Calculated properties

r2SCAN+rVV10//rev-vdW-DF2 gives the reaction Mo(NH3)P(PF3)3* → Mo(NH3)(PF3)3* + P* on Mo/N-terminated β-Mo2N(001) (remark: the same calculation in rev-vdW-DF2 missed its lab check; the barrier may be too low, as DFT didn't follow the whole path) an activation barrier from the adsorbed reactant of 0.23 eV.
r2SCAN+rVV10 + harmonic transition-state theory on rescaled rev-vdW-DF2 geometries and vibrations predicts that C diffusion toward the bulk at the (111) face of Ni in its ferromagnetic state (2.1 C atoms/nm², from its most stable site on the surface to that up to 2.15 Å deep) (remark: the same calculation in rev-vdW-DF2 missed its lab check) has a log10 of the rate constant in s⁻¹ (200 °C) of 3.4, a log10 of the rate constant in s⁻¹ (300 °C) of 5.1 and a log10 of the rate constant in s⁻¹ (400 °C) of 6.3.
PBEsol on HSE06 geometries predicts that the Sr_{Hf}–Ta_{Hf} pair in baddeleyite-type hafnium(IV) oxide (charge -2, spin 1/2, about C1 symmetry, nucleus: O with 1 Hf at 1.98 Å, 1 Ta at 2.00 Å and 1 Sr at 2.43 Å, 2.0 Å from the atom with the most spin) has an isotropic ¹⁷O hyperfine coupling a of 5.35 MHz, an axial ¹⁷O hyperfine coupling b (A∥ = a + 2b) of -2.83 MHz and a net spin on the atom (in its Voronoi cell) of 0.040 electrons.
GGA-PBEsol predicts that the band of the C-C stretch of CH3 bonded to C (mixed with the rock of CH3 bonded to C; the 3rd highest in wavenumber of 3 such; 4 modes per cell) at the reacting site after the step Si-H* + Hf(NEt2)4 → Si-Hf(NEt2)3* + HNEt2 on Si(100)-(2×1), with one H on each dimer atom (1.2 nm² cell) (remark: the product may have lower forms) has a mean length of the stretching bonds of 1.519 Å.
GGA-PBEsol predicts that Al diffusion along the coincidence interface of Rh(111) with Ti-terminated TiN(111) (matched at 16:13 surface cells, rotated by 13.9°, TiN strained by -0.4% and -0.4%) (remark: the same calculation in r2SCAN missed its lab check; an idealized interface; metastable, as the host can rebuild around the defect) has a segregation energy from its most stable site in bulk Rh (negative if bound) of -0.03 eV.
GGA-PBEsol gives the band of the bend of OH bonded to Ga and In (the higher in wavenumber of 2 such; one mode per cell) at the reacting site before the step O-H* + O-SiMe2(NMe2)* → (O)2SiMe2* + HNMe2 (earlier: SiMe2(NMe2)2 binds at O-H and loses NMe2 as HNMe2) on amorphous InGaZnO₄ with a surface OH density of 6.9 nm⁻² (1.2 nm² cell) (remark: not checked against measurements; one small patch, and a learned potential made the glass) an infrared intensity (per cell, field normal to the surface) of 6.0 km/mol.
r²SCAN predicts that Ge at the Σ9 (114)[1-10] symmetric tilt grain boundary in fcc Rh (substituting on the most compressed Rh site, one solute atom per 1.23 nm²) (remark: this method missed its lab check) has a segregation energy from a substitutional site in bulk Rh (negative if bound) of -0.24 eV.
TASK on r2SCAN geometries gives MgZnO2 (Pmc21) with Ge on 3.12% of the Mg sites (6.6×10²⁰ cm⁻³) (ordered alloy, periodic array of neutral dopants, at the undoped r2SCAN lattice, no spin-orbit coupling) (remark: not checked against measurements; other states lie between the host-like edges) a theoretical change in the band gap on doping (between the host-like band edges) of 0.177 eV.
optB88-vdW on rev-vdW-DF2 geometries gives an ordered monolayer of the silanetriol C6H8O3Si (O-H* + R-Si(OH)3 → O-Si(OH)2R* + H2O, R = phenyl) on hydroxylated rutile SnO2(110), with 4.7 terminal OH and 4.7 bridging OH per nm² (remark: not checked against measurements; sensitive to the slab's thickness; the silanes aren't cross-linked; a small difference, which magnifies errors; at one density or more, includes a rearrangement of the surface) a reaction energy per added molecule (on going from 3.11 to 4.66 per nm², negative if favourable) of -0.1 eV.
RPBE gives Hf at the Σ11 (113)[11̄0] symmetric tilt grain boundary of fcc Ir (one solute atom per 0.86 nm²) (remark: only its sign in r2SCAN was checked against measurements) a Rice-Wang change in the work of separation per solute atom (negative if embrittling) (solute at its most stable site on either fracture surface) of 0.01 eV.
LAK on r2SCAN geometries predicts that an O atom (bonded to 2 Ga and 1 Zn; 3.82 Å from the defect) at an O vacancy holding two H (charge +2; as one H on metal and a hydroxyl; the missing O was bonded to 2 Ga and 1 Zn; nearest metals Ga at 1.7 Å, Zn at 2.0 Å, Ga at 2.5 Å, Zn at 2.9 Å and Ga at 3.1 Å) in a-GaZnO (Ga:Zn = 2:1) (remark: such values missed their lab check; a learned potential made the glass; includes a lasting rearrangement of the glass) has a quadrupole coupling C_Q of ¹⁷O of 3.24 MHz.
RPBE//rev-vdW-DF2 gives the reaction Ru(CH2CHCHCH2)(PhEt)* → Ru(CH2CHCHCH2)* + PhEt* on Ru(0001) precovered with 7.5 H per nm² (1.59 nm² cell, PhEt: ethylbenzene) (remark: a bond is so stretched that an adsorbate may be little more than its pieces) an activation barrier from the adsorbed reactant of 0.02 eV.